Within TASK, a Ga vacancy with added H near the interface of amorphous SiO2 on amorphous InGaZnO4 (model 2) (2.4 Å into the amorphous InGaZnO4 from interface 1) (remark: one site in one model; a metastable level in HSE06; the glass itself may hold the carrier; includes a wider rearrangement of the stack; its depth differs with its charge; the same calculation in HSE06 missed its lab check) is found to have a (-1/-2) charge transition level above the VBM of amorphous InGaZnO4 of 0.57 eV.
Within HISS, V_O with NH added, near the amorphous Al2O3/amorphous InGaZnO4 interface (6.4 Å into the amorphous InGaZnO4 from interface 1) (remark: one site in one model; a metastable level in HSE06; the glass itself may hold the carrier; the passivant doesn't stay bonded at the defect; includes a wider rearrangement of the stack; the same calculation in HSE06 missed its lab check) is found to have a (+4/+3) charge transition level above the VBM of amorphous InGaZnO4 of 2.80 eV and a (+3/+2) charge transition level above the VBM of amorphous InGaZnO4 of 3.20 eV.